Within LDA, Ge-doped polar orthorhombic ZrO2 (Pca2₁) with Ge on 9.38% of cation sites (unstressed, a single quasi-random Zr29Ge3O64 supercell, uniform P reversal in which polar and spacer layers trade places) (remark: not checked against measurements; the polar phase is strongly distorted) is found to have a switching barrier of 5.0 meV per formula unit, an energy of the reversed state relative to the start, with the dopants left in place of -0.8 meV per formula unit and a spontaneous polarization (half the charge switched along c) of 41.4 μC/cm². Within rev-vdW-DF2, the formation of iPr-amd* and BH* from BHN(C(CH3)(NCH(CH3)2))(CH(CH3)2)* on the (111) surface of copper (iPr-amd: N,N'-diisopropylacetamidinate) (remark: not checked against measurements) is found to have a reaction energy (each species adsorbed separately) of 1.04 eV. A surface Co atom (bonded to 7 Si, and to Hf of the adsorbate; 0.6 Å below the adsorbate-free surface's top heavy atom; one of 3 alike) beside intact adsorbed Hf(NEtMe)4 on Si-terminated bare CoSi2(111) surface (outermost trilayer Si-Co-Si) (at a coverage of 0.91/nm²) was studied in PBEsol ΔSCF on r²SCAN+rVV10 geometries (remark: its lab check passed, but had no case like this; its calibration, in a metal, may not carry over), where its core-level Co 2p3/2 binding energy (from the Fermi level, calibrated to one measured line) equals 778.43 eV. The reaction SiMe3Cl → SiC2H6* + CH3* + Cl* (SiMe3Cl = chlorotrimethylsilane) on bare Ru(0001) (1.01 nm² cell, gas at 10 Pa) was studied in transition-state theory on optB88-vdW//r²SCAN+rVV10 (remark: r2SCAN+rVV10 missed its lab check on sticking probabilities; with estimated vibrations), where its log10 of the rate constant of the reaction from the adsorbed state in s⁻¹ (250 °C) equals 5.5. The reaction O-H* + MoO2Cl2 → O-MoO2Cl* + HCl at a full inhibitor layer of dichlorodimethylsilane (bound by SiMe2Cl2 + H* → SiC2H6Cl* + HCl; 3.6 per nm²) on amorphous Al2O3 with 7.2 OH per nm² (1.11 nm² cell) was studied in r²SCAN+rVV10 (remark: one patch of a glass that a learned potential made; the slab has a lower form), where its reacting H-Cl distance at the transition state equals 1.34 Å, its reacting Mo-O distance at the transition state equals 1.98 Å, its reacting O-H distance at the transition state equals 1.65 Å and its reacting Mo-Cl distance at the transition state equals 2.74 Å. The reaction MoF6 → MoF5* + F* (dissociative adsorption) on clean (111) surface of Ir (slab model with a 1.02 nm² lateral cell) was studied in rev-vdW-DF2//r²SCAN+rVV10 (remark: not checked against measurements), where its adsorption energy before reaction (negative if bound) equals -0.45 eV and its reaction energy (from the separated reactants to the product, at the best site found) equals -0.28 eV. Within DD-PBE0 on r²SCAN geometries, an Cu atom inserted into amorphous HfO2 (Fermi level in the centre of the gap) (remark: not checked against measurements; a learned potential made the glass) is found to have a most stable charge state of 1 e. Within RPBE on r²SCAN geometries, aluminum at a substitutional site in rhenium (Re) in No. 194 (remark: not checked against measurements) is found to have a solution energy (against bulk Al) of -0.06 eV.